Calculated properties

Task: estimate the r²SCAN result for Ti3MgN (Pm-3m, cubic).
Answer: ΔHf -0.80 eV/atom

Task: estimate the rev-vdW-DF2 result for AuKRbAs (P2_1/m, monoclinic).
Answer: ΔHf -0.50 eV/atom

Q: What does PET-OMAD-S (machine-learned potential) give for Ga2BaSe2Te2 (Cccm, orthorhombic)?
A: The ΔHf is -0.90 eV/atom.

Q: What does GGA-PBEsol give for Sr2BeAs2 (Cmc21)?
A: The ΔHf is -0.89 eV/atom.